| crystal | case | method | remark | result |
|---|---|---|---|---|
| substitutional W on the Nb site at the 180° (11-20) domain wall of LiNbO3 (R3c) | Y-wall, charge state +1, defect site (0.5, 0.5, 0.5) in rhombohedral coordinates of the non-polar reference structure, 82 Å² wall area per defect | r2SCAN on r2SCAN+rVV10 geometries | not checked against measurements; uncorrected for its images' field, which can attract the wall | energy barrier for the domain wall to step through the defect in the easier direction 0.212 eV; energy barrier for the domain wall to step through the defect in the harder direction 0.212 eV; overall energy barrier for the domain wall to pass the defect, easier direction 0.293 eV; overall energy barrier for the domain wall to pass the defect, harder direction 0.294 eV |
| vacancy of O at the 180° domain wall on (11-20) in R3c LiNbO3 | Y-wall, charge state +2, defect site (0.25, 0.625, 0.875) in rhombohedral coordinates of the non-polar reference structure, 82 Å² wall area per defect | r2SCAN+rVV10 | not checked against measurements; uncorrected for its images' field, which can attract the wall | energy barrier for the domain wall to step through the defect in the easier direction 0.179 eV; energy barrier for the domain wall to step through the defect in the harder direction 0.227 eV; overall energy barrier for the domain wall to pass the defect, easier direction 0.284 eV; overall energy barrier for the domain wall to pass the defect, harder direction 0.304 eV |
| N-bonded H_i⁺ at the (11-20) 180° domain wall in w-AlN | armchair IDB, q = +1, 1 defect per 107 Å² of wall, rigid planar wall motion | LDA on r2SCAN+rVV10 geometries | not checked against measurements; the defect partly reverses its neighbours; uncorrected for its images' field, which can attract the wall | energy barrier for the domain wall to step through the defect in the easier direction 2.217 eV; energy barrier for the domain wall to step through the defect in the harder direction 2.217 eV; overall energy barrier for the domain wall to pass the defect, easier direction 2.463 eV; overall energy barrier for the domain wall to pass the defect, harder direction 2.464 eV |
| Al(Hf) substitutional point defect at the 180° domain wall with (100) wall plane in FE orthorhombic Pca2_1 HfO2 | unflipped tetragonal distortion, zero polar-layer shift across the wall, q = -1, defect at x = 0, y = 0, z = 0 of the nonpolar parent cell, areal density 1/(51 Å²) on the wall, wall migration with oxygen remaining in the same tetrahedral hole | r2SCAN+rVV10 | not checked against measurements; the fixed cell favours places midway through a step; depends on the cell's width; uncorrected for its images' field, which can attract the wall | energy barrier for the domain wall to step through the defect in the easier direction 0.204 eV; energy barrier for the domain wall to step through the defect in the harder direction 0.206 eV; overall energy barrier for the domain wall to pass the defect, easier direction 0.398 eV; overall energy barrier for the domain wall to pass the defect, harder direction 0.408 eV |
| wurtzite AlN with Hf replacing Al at the 180° domain wall on (10-10) | IDB*-type zigzag wall, +2% biaxial c-plane strain, defect charge +1, wall area per defect 93 Å², migration under a flat-wall constraint | HSE06 on r2SCAN+rVV10 geometries | not checked against measurements; uncorrected for its images' field, which can attract the wall | energy barrier for the domain wall to step through the defect in the easier direction 2.230 eV; energy barrier for the domain wall to step through the defect in the harder direction 2.273 eV; overall energy barrier for the domain wall to pass the defect, easier direction 2.569 eV; overall energy barrier for the domain wall to pass the defect, harder direction 2.614 eV |
| wurtzite GaN with Nb replacing Ga at the 180° domain wall on (21-30) | IDB* with kinks 2.5 u.c. apart, migration step = shift of the existing kinks, q = +2, A_wall = 87 Å² per defect | LDA on r2SCAN+rVV10 geometries | not checked against measurements; uncorrected for its images' field, which can attract the wall | energy barrier for the domain wall to step through the defect in the easier direction 0.657 eV; energy barrier for the domain wall to step through the defect in the harder direction 0.661 eV; overall energy barrier for the domain wall to pass the defect, easier direction 1.350 eV; overall energy barrier for the domain wall to pass the defect, harder direction 1.350 eV |
| wurtzite GaN with Si replacing Ga at the 180° domain wall on (21-30) | IDB* with kinks 2.5 u.c. apart, migration step = shift of the existing kinks, q = +1, A_wall = 87 Å² per defect | HSE06 on r2SCAN+rVV10 geometries | not checked against measurements; uncorrected for its images' field, which can attract the wall | energy barrier for the domain wall to step through the defect in the easier direction 1.687 eV; energy barrier for the domain wall to step through the defect in the harder direction 1.688 eV; overall energy barrier for the domain wall to pass the defect, easier direction 1.687 eV; overall energy barrier for the domain wall to pass the defect, harder direction 1.737 eV |
| (Mg_Al, O_N) defect pair at the 180° domain wall parallel to (11-20) in hexagonal wurtzite AlN | inversion domain boundary of armchair type, boundary area per complex 107 Å², charge state 0, constituents at (0.333, 0.667, 0) and (0.333, 0.667, -0.5) in the nonpolar reference structure, boundary forced to stay flat as it advances | r2SCAN on r2SCAN+rVV10 geometries | not checked against measurements | energy barrier for the domain wall to step through the defect in the easier direction 1.637 eV; energy barrier for the domain wall to step through the defect in the harder direction 1.922 eV; overall energy barrier for the domain wall to pass the defect, easier direction 2.130 eV; overall energy barrier for the domain wall to pass the defect, harder direction 2.628 eV; E_b of the pristine domain wall (same wall area) 2.048 eV |